1. Rb2Na2SeTe (space group P4mm), on the lattice of K2Na2SeTe: PBEsol frequency of the lowest Γ-point optical mode (negative values denote imaginary frequencies) 57.30 1/cm, mean clamped-ion dielectric constant 4.228, isotropically averaged refractive index n(λ → ∞) 2.056, extraordinary minus ordinary refractive index -0.015
2. Ca1 Ga3 Mg1 (space group I-4m2, #119), lattice parameters set to CaZnGa<sub>3</sub> values: HSE06 frequency of the lowest Γ-point optical mode (negative values denote imaginary frequencies) 96.05 1/cm